## cubic CoSi(110)/orthorhombic Ti3B4(001) interface
r²SCAN+rVV10 results
ideal work of separation (W_sep): 3.59 J/m2
shortest interatomic distance across the interface: 2.13 Å
work function of CoSi minus that of Ti3B4: 1.23 eV

## cubic ZrO2(110)/X1-La2SiO5(10-1) interface
r²SCAN+rVV10 results
ideal work of separation (W_sep): 1.93 J/m2
shortest interatomic distance across the interface: 2.03 Å
interface dipole Δ: -0.291 eV

## Fm-3m Pt(111) on P63/mmc Ti2AlN(0001)
r²SCAN+rVV10 results
ideal work of separation (W_sep): 6.58 J/m2
shortest interatomic distance across the interface: 2.40 Å
work function of Pt minus that of Ti2AlN: 0.888 eV

## tetragonal HfO2(101)/tetragonal ZrO2(101) interface
r²SCAN+rVV10 results
ideal work of separation (W_sep): 3.09 J/m2
shortest interatomic distance across the interface: 2.06 Å
interface dipole Δ: 0.108 eV

## P63/mmc MoSe2(0001) on Pm-3m CsCl(100), fit 3
r²SCAN+rVV10 results
ideal work of separation (W_sep): 0.143 J/m2
shortest interatomic distance across the interface: 3.71 Å
interface dipole Δ: 0.401 eV

## Ru(0001)/NaTaO3(120) (orthorhombic perovskite type) interface
r²SCAN+rVV10 results
remark: this method failed a lab check: a work of adhesion's change between two substrates
separation work: 1.23 J/m2
work of adhesion (capped at twice the metal surface energy): 1.23 J/m2
contact angle: 128 °

## cubic SnF3(111)/cubic K2PtCl6(111) interface
r²SCAN+rVV10 results
ideal work of separation (W_sep): 0.259 J/m2
shortest interatomic distance across the interface: 2.53 Å
interface dipole Δ: 0.560 eV

## 4H SiC(0001)B/rhombohedral Ba3Nb2O8(0001) interface, lattice match 2
r²SCAN+rVV10 results
ideal work of separation (W_sep): 1.97 J/m2
shortest interatomic distance across the interface: 1.64 Å

## hexagonal MoC(10-10)/cubic ZnGa2O4(110) interface
r²SCAN+rVV10 results
remark: this method failed a lab check: work of separation
ideal work of separation (W_sep): 1.41 J/m2

## hexagonal ZnO(11-20)/TiO2(112) (I4_1/amd) interface
r²SCAN+rVV10 results
ideal work of separation (W_sep): 1.57 J/m2
shortest interatomic distance across the interface: 1.90 Å
interface dipole Δ: -1.26 eV

## P63/mmc Mg(0001) on Fm-3m Cu(111)
r²SCAN+rVV10 results
ideal work of separation (W_sep): 2.38 J/m2
shortest interatomic distance across the interface: 2.47 Å
work function of Mg minus that of Cu: -1.02 eV

## α-Al(110)/delafossite CuCrO2(11-20) interface, lattice match 3
r²SCAN+rVV10 results
remark: this method failed a lab check: work of separation
ideal work of separation (W_sep): 1.85 J/m2